Computed values

compound	space group	system	method	remark	defect formation enthalpy ΔHf [eV]
SrIrZnO5	C2/c	neutral iridium-on-zinc antisite, 32-site supercell, all Δμ = 0 relative to the elemental phases	DFT-LDA	doubtful: it includes the strain energy of another functional's geometry	2.2
Zr2InGa2	P4/mbm	neutral indium-on-gallium antisite, 30-site supercell, all Δμ = 0 relative to the elemental phases	SevenNet-l3i5 (machine-learned potential)	-	1.0
ZrTiCSe	P63mc	neutral native titanium interstitial, 32-site supercell, all Δμ = 0 relative to the elemental phases	r2SCAN meta-GGA	-	4.4
In4GaAsSb4	R3m	neutral arsenic-on-indium antisite (site 1 of 4), 30-site supercell, all Δμ = 0 relative to the elemental phases	DFT-LDA	doubtful: it includes the strain energy of another functional's geometry	1.4